First-principles data

ZrCs2Cl4F2 (space group C2/m) / the Bethe-Salpeter equation for an X-ray absorption spectrum (on r²SCAN's bands) / Cl K-edge XANES first-peak cross section (BSE) 0.08 Mb
AgAuCl4 (space group C2/c) / the Bethe-Salpeter equation for an X-ray absorption spectrum (on r²SCAN's bands) (remark: at one of Cl's 2 sites) / Cl K-edge XANES first-peak cross section (BSE) 0.19 Mb
CuCa2O2Cl (space group R-3m) / the Bethe-Salpeter equation for an X-ray absorption spectrum (on r²SCAN's bands) / Cl K-edge XANES first-peak cross section (BSE) 0.28 Mb
Cs2GeCl6 (space group Fm-3m) / the Bethe-Salpeter equation for an X-ray absorption spectrum (on r²SCAN's bands) / Cl K-edge XANES first-peak cross section (BSE) 0.15 Mb
CsICl2 (space group R-3m) / the Bethe-Salpeter equation for an X-ray absorption spectrum (on r²SCAN's bands) / Cl K-edge XANES first-peak cross section (BSE) 0.22 Mb
PtRb2Cl2F4 (space group I4/mmm) / the Bethe-Salpeter equation for an X-ray absorption spectrum (on r²SCAN's bands) / Cl K-edge XANES first-peak cross section (BSE) 0.20 Mb
TeI3Cl (space group Pmn21) / the Bethe-Salpeter equation for an X-ray absorption spectrum (on r²SCAN's bands) / Cl K-edge XANES first-peak cross section (BSE) 0.28 Mb
LuO2H2Cl (space group P21/m) / the Bethe-Salpeter equation for an X-ray absorption spectrum (on r²SCAN's bands) / Cl K-edge XANES first-peak cross section (BSE) 0.24 Mb
cubic KClO4 (space group F-43m) / the Bethe-Salpeter equation for an X-ray absorption spectrum (on r²SCAN's bands) / Cl K-edge XANES first-peak cross section (BSE) 1.53 Mb